Computed values

## rock-salt lead selenide
r2SCAN+rVV10 results
magnetic moment per atom: 0.00 μB/atom

## Ga3ZnLa [I4mm]
r2SCAN results
magnetic moment per atom: 0.00 μB/atom